## Ag₂ScAlO₄ in P3̄m1, No. 164
LDA results
hole eff. mass (directional harmonic avg.): 0.781 m_e

## HfSe₂ in Fm3̄m, No. 225
MACE-MPA-0 (machine-learned potential) results
V/N: 23 A^3/atom

## Sn2GeSe6 in P-31m, +2.4% biaxial strain in the (0001) plane
MACE-MPA-0+D3(BJ) (machine-learned potential) results
V/N: 25 A^3/atom

## Nb₄ZrN₅ in R3̄m, No. 166
MACE-MPA-0 (machine-learned potential) results
V/N: 11 A^3/atom

## Ga₂TeS in R3̄m, No. 166
PBEsol results
electronic density of states near the Fermi level (within about 0.2 eV): 0.447 states/eV per atom
average electron speed at the Fermi level: 8.082 10⁵ m/s

## MgGa₂S₂Se₂ in C2, No. 5
SevenNet-l3i5 (machine-learned potential) results
isotropic shear modulus μ (Hill approximation): 18.46 GPa
VRH-averaged elastic modulus E: 47.10 GPa
Poisson's ratio (Hill): 0.276
longitudinal sound speed in the polycrystalline material: 4.002 km s⁻¹
transverse acoustic velocity v_T in polycrystalline form: 2.227 km s⁻¹
θ_D from the mean sound velocity: 253.9 K

## Sr₂RuSnO₆ in C2/m, No. 12, biaxially strained by +1% in the (100) plane
PBE results
electronic density of states near the Fermi level (within about 0.2 eV): 0.510 states/eV per atom
spin polarization P close to the Fermi level: -99.90 %
maximum local spin moment: 1.399 μ_B
E_strain: 2.172 meV per atom
mean in-plane stress (negative in compression): 2.779 GPa

## CdI₂, atomically thin sheet, both in-plane lattice constants changed by -2%
HSE06@PBE results
calculated direct gap E_g,dir: 3.544 eV